First-principles data

## YGe2NbO6 (Amm2), (010) surface, 6.2 Å film
HSE06 hybrid DFT results
calculated bandgap energy: 3.99 eV

## cubic Cs₂MnBr₆(111) slab (Fm-3m, #225), 12.2 Å film
HISS results
calculated bandgap energy: 1.59 eV

## tetragonal PtAg₄ (I4/m, #87)
DFT (PBEsol) results
calculated bandgap energy: 0.00 eV

## La2Cu3Pd3Ni4 (Cmmm)
HSE06 hybrid DFT results
calculated bandgap energy: 0.00 eV

## Au₂Cu₃Al₂, (001) thin film, about 13 Å thick (on the ordered crystal's own axes)
BLYP results
calculated bandgap energy: 0.00 eV

## Ru8Si3Ge (Pm)
DFT (PBEsol) results
calculated bandgap energy: 0.00 eV

## tetragonal Ta₂NbO₆ (P4₂/mnm, #136)
HSE06 hybrid DFT results
calculated bandgap energy: 0.00 eV

## monoclinic HfSn₃S₄Se₄ (Cm, #8), isolated sheet, 2 layers
HSEsol+SOC results
calculated bandgap energy: 1.01 eV

## ScZr₈, (001) thin film, about 9 Å thick
rev-vdW-DF2 results
calculated bandgap energy: 0.00 eV

## monoclinic TiGeO₄(100) slab (C2/m, #12), 9.3 Å film
HSE12s results
calculated bandgap energy: 3.96 eV

## cubic Pd₃PtCu₄ (Im-3m, #229)
HSE12s results
calculated bandgap energy: 0.00 eV

## monoclinic TlHCl₂ (P2₁/m, #11)
HSE06 hybrid DFT results
calculated bandgap energy: 4.40 eV

## SnGe4Si (Cm)
r²SCAN+D3(BJ) results
calculated bandgap energy: 0.36 eV

## Sc4PtNi2Au (R-3m), (10-10) surface, 5.3 Å film
HSE03 results
calculated bandgap energy: 0.00 eV

## Ru5Pt (P-6m2), (11-20) surface, 6.8 Å film
r2SCAN meta-GGA results
calculated bandgap energy: 0.00 eV

## rhombohedral silver chloride (AgCl) (R3m, #160), (11-20)-oriented surface, 8.4 Å film
HSE06 hybrid DFT results
calculated bandgap energy: 3.01 eV
measured: bulk AgCl (rock-salt, Fm-3m): band gap 3.2 eV (300 K, indirect)

## tetragonal Zn₄Cd₂SnO₈ (I4/mmm, #139)
HSEsol results
calculated bandgap energy: 1.34 eV

## Sn2PtSe6 (P-31m), sheet, 4 layers
r²SCAN+rVV10 results
calculated bandgap energy: 1.33 eV

## monoclinic CsAuSe₃(001) slab (C2/c, #15), 7.1 Å film
HISS+SOC results
calculated bandgap energy: 2.73 eV

## Ga4Al4Te3SeS4 (P3m1)
HSE06+D3 results
calculated bandgap energy: 1.80 eV

## monoclinic SnGe₃Si₃C (Pm, #6)
SG4 results
calculated bandgap energy: 0.00 eV

## monoclinic Zn₃Se₂Te(010) slab (Cc, #9), 12.3 Å film
DFT-LDA results
calculated bandgap energy: 1.45 eV

## rhombohedral Pb₂TaRuO₆(11-20) slab (R-3, #148), 8.5 Å film
HSE06 hybrid DFT results
calculated bandgap energy: 1.89 eV

## tetragonal RuCu₂Al₃ (P4/mmm, #123)
HSE06 hybrid DFT results
calculated bandgap energy: 0.00 eV